When Ag4AuGa in Amm2 is calculated with r²SCAN, the interband ε2 (0.5 eV) is 73, the interband ε2 (0.75 eV) is 106, the interband ε2 (1 eV) is 69, the interband ε2 (1.25 eV) is 32, the interband ε2 (1.5 eV) is 19 and the interband ε2 (2 eV) is 9.5.
When Hf2RhIr in Cmcm is calculated with r²SCAN, the interband ε2 (3 eV) is 12 and the interband ε2 (5 eV) is 15.
When Zr$_4$C$_2$BiS in P$\bar{6}$m2 is calculated with r²SCAN, the interband ε2 (0.5 eV) is 41, the interband ε2 (0.75 eV) is 39, the interband ε2 (1 eV) is 35, the interband ε2 (1.25 eV) is 29, the interband ε2 (1.5 eV) is 24 and the interband ε2 (2 eV) is 17.
When rhodium thallium sulfide (Rh$_3$Tl$_2$S$_2$) in R$\bar{3}$m is calculated with r²SCAN, the interband ε2 (3 eV) is 11 and the interband ε2 (5 eV) is 6.6.
We ran r²SCAN on Ba3NiSn4 in Pmmn and found that its interband ε2 (0.5 eV) is 31, its interband ε2 (0.75 eV) is 21, its interband ε2 (1 eV) is 18, its interband ε2 (1.25 eV) is 18, its interband ε2 (1.5 eV) is 17 and its interband ε2 (2 eV) is 11.
We ran r²SCAN on mercury cadmium oxide (HgCd$_5$O$_6$) in C2/m and found that its interband ε2 (0.5 eV) is 0.33, its interband ε2 (0.75 eV) is 0.07, its interband ε2 (1 eV) is 0.07, its interband ε2 (1.25 eV) is 0.09, its interband ε2 (1.5 eV) is 0.80 and its interband ε2 (2 eV) is 2.5.
When V$_6$GeSi in Pm$\bar{3}$ is calculated with r²SCAN, the interband ε2 (3 eV) is 21 and the interband ε2 (5 eV) is 8.0.
We ran r²SCAN on C15 Laves phase Rh$_2$Ce and found that its interband ε2 (0.5 eV) is 74, its interband ε2 (0.75 eV) is 70, its interband ε2 (1 eV) is 53, its interband ε2 (1.25 eV) is 68, its interband ε2 (1.5 eV) is 52 and its interband ε2 (2 eV) is 29.
When platinum gold indium telluride (PtAuInTe$_3$) in Cmcm is calculated with r2SCAN+rVV10, the interband ε2 (3 eV) is 14 and the interband ε2 (5 eV) is 5.4.
We ran r²SCAN on the Cu-Ag-Au compound Cu$_2$AgAu in Cm and found that its interband ε2 (0.5 eV) is 73, its interband ε2 (0.75 eV) is 26, its interband ε2 (1 eV) is 11, its interband ε2 (1.25 eV) is 5.4, its interband ε2 (1.5 eV) is 3.2 and its interband ε2 (2 eV) is 6.1.
When zirconium copper arsenide (Zr$_2$CuAs$_4$) in P$\bar{4}$m2 is calculated with r²SCAN, the interband ε2 (0.5 eV) is 20, the interband ε2 (0.75 eV) is 23, the interband ε2 (1 eV) is 30, the interband ε2 (1.25 eV) is 29, the interband ε2 (1.5 eV) is 29 and the interband ε2 (2 eV) is 20.
We ran r²SCAN on NbW in P4/nmm and found that its interband ε2 (0.5 eV) is 69, its interband ε2 (0.75 eV) is 40, its interband ε2 (1 eV) is 25, its interband ε2 (1.25 eV) is 22, its interband ε2 (1.5 eV) is 25 and its interband ε2 (2 eV) is 23.
We ran r²SCAN on SrPt2Sn2 in C2/m and found that its interband ε2 (0.5 eV) is 36, its interband ε2 (0.75 eV) is 35, its interband ε2 (1 eV) is 26, its interband ε2 (1.25 eV) is 23, its interband ε2 (1.5 eV) is 20 and its interband ε2 (2 eV) is 16.
We ran r²SCAN on neodymium silver arsenide (NdAgAs$_2$) in P4/nmm and found that its interband ε2 (0.5 eV) is 22, its interband ε2 (0.75 eV) is 12, its interband ε2 (1 eV) is 10, its interband ε2 (1.25 eV) is 10, its interband ε2 (1.5 eV) is 9.6 and its interband ε2 (2 eV) is 12.
We ran r²SCAN on the Mg-Pd-Zn compound Mg$_3$Pd$_2$Zn$_3$ in Cmcm and found that its interband ε2 (0.5 eV) is 111, its interband ε2 (0.75 eV) is 66, its interband ε2 (1 eV) is 43, its interband ε2 (1.25 eV) is 25, its interband ε2 (1.5 eV) is 16 and its interband ε2 (2 eV) is 8.5.
We ran r²SCAN on the Ba-Mg-Ga-Al compound Ba$_2$MgGa$_3$Al$_4$ in P$\bar{4}$m2 and found that its interband ε2 (3 eV) is 18 and its interband ε2 (5 eV) is 4.7.
When titanium platinum carbide (Ti$_6$PtC$_4$) in Cmcm is calculated with r²SCAN, the interband ε2 (0.5 eV) is 59, the interband ε2 (0.75 eV) is 52, the interband ε2 (1 eV) is 40, the interband ε2 (1.25 eV) is 32, the interband ε2 (1.5 eV) is 18 and the interband ε2 (2 eV) is 16.
We ran r²SCAN on the Ta-Cr-Mn compound TaCrMn$_4$ in F$\bar{4}$3m and found that its interband ε2 (0.5 eV) is 106, its interband ε2 (0.75 eV) is 51, its interband ε2 (1 eV) is 49, its interband ε2 (1.25 eV) is 47, its interband ε2 (1.5 eV) is 40 and its interband ε2 (2 eV) is 26.
We ran r²SCAN on the Ru-Ir-Ga compound Ru$_2$IrGa$_4$ in I4/mmm and found that its interband ε2 (0.5 eV) is 21, its interband ε2 (0.75 eV) is 17, its interband ε2 (1 eV) is 21, its interband ε2 (1.25 eV) is 23, its interband ε2 (1.5 eV) is 26 and its interband ε2 (2 eV) is 30.
When SnSiP$_3$ in Pnma is calculated with r²SCAN, the interband ε2 (0.5 eV) is 11, the interband ε2 (0.75 eV) is 6.1, the interband ε2 (1 eV) is 6.2, the interband ε2 (1.25 eV) is 7.4, the interband ε2 (1.5 eV) is 13 and the interband ε2 (2 eV) is 16.
When Mg4Pd5In in P4/mmm is calculated with r²SCAN, the interband ε2 (0.5 eV) is 42, the interband ε2 (0.75 eV) is 23, the interband ε2 (1 eV) is 9.5, the interband ε2 (1.25 eV) is 5.5, the interband ε2 (1.5 eV) is 4.2 and the interband ε2 (2 eV) is 5.9.
When palladium gold telluride (Pd$_8$Au$_2$Te) in Immm is calculated with r²SCAN, the interband ε2 (0.5 eV) is 89, the interband ε2 (0.75 eV) is 57, the interband ε2 (1 eV) is 41, the interband ε2 (1.25 eV) is 33, the interband ε2 (1.5 eV) is 28 and the interband ε2 (2 eV) is 16.
When tin tantalum telluride (SnTaTe$_2$) in P6$_3$/mmc is calculated with r2SCAN+rVV10, the interband ε2 (0.5 eV) is 48, the interband ε2 (0.75 eV) is 21, the interband ε2 (1 eV) is 13, the interband ε2 (1.25 eV) is 8.5, the interband ε2 (1.5 eV) is 10 and the interband ε2 (2 eV) is 14.
We ran r²SCAN on the Ba-Ag-Sn compound BaAg$_2$Sn$_2$ in P4/nmm and found that its interband ε2 (3 eV) is 10 and its interband ε2 (5 eV) is 6.0.